Calculated properties

Pd3PtAu (P21/c, monoclinic), 197Au Mössbauer spectrum
functional: DFT (r2SCAN)
electric quadrupole splitting at the gold nucleus: -0.12 mm/s
gold electric field gradient (V_zz): -1.10 ×10²¹ V/m²
EFG asymmetry (Au): 0.60

HoAu4 (I4/m, tetragonal), 197Au Mössbauer spectrum
functional: DFT (r2SCAN)
electric quadrupole splitting at the gold nucleus: -0.92 mm/s
gold electric field gradient (V_zz): -8.23 ×10²¹ V/m²
EFG asymmetry (Au): 0.61

YAgAu (Cmcm, orthorhombic), 197Au Mössbauer spectrum
functional: DFT (r2SCAN)
electric quadrupole splitting at the gold nucleus: -1.50 mm/s
gold electric field gradient (V_zz): -13.7 ×10²¹ V/m²
EFG asymmetry (Au): 0.43

Ir2FeAl (P4/mmm, tetragonal), 193Ir Mössbauer spectrum
functional: DFT (r2SCAN)
electric quadrupole splitting at the iridium nucleus: -0.83 mm/s
iridium electric field gradient (V_zz): -5.19 ×10²¹ V/m²
EFG asymmetry (Ir): 0.52